Computed values

BaLi2As2 (I4/mmm) by HISS => calculated widest gap near the Fermi level 0.798 eV, calculated gap between filled and empty levels 0.798 eV
SiAs2, neutral Si vacancy (site 2 of 2) in a sheet, 48-atom cell by HISS => calculated widest gap near the Fermi level 1.195 eV, calculated gap between filled and empty levels 1.195 eV
pyrite-type PbO2 (Pa-3), Ge at the Pb position, 12.5% Ge by LC-ωPBE (remark: doubtful) => calculated widest gap near the Fermi level 4.700 eV, calculated gap between filled and empty levels 4.700 eV [experiment: undoped PbO2 (β, P42/mnm): optical gap = 1.7 eV]
KHSeO3 (P-1) by r2SCAN+D3(BJ)-ATM => calculated widest gap near the Fermi level 4.794 eV, calculated gap between filled and empty levels 4.794 eV
V2CaO6 (C2/m) by HSE => calculated widest gap near the Fermi level 4.508 eV, calculated gap between filled and empty levels 4.508 eV
Ag2H2OFI (P2_1) by HSE (remark: doubtful) => calculated widest gap near the Fermi level 2.806 eV, calculated gap between filled and empty levels 2.806 eV
IrPbNaH6 (F-43m), Pt at the Ir position, 1 in 4 by HSE => calculated widest gap near the Fermi level 2.488 eV, calculated gap between filled and empty levels 0.000 eV
Bi2OSF2 (Pmc2_1), Sb at the Bi position (7-fold site), 1 in 8 by RS-DDH => calculated widest gap near the Fermi level 3.655 eV, calculated gap between filled and empty levels 3.655 eV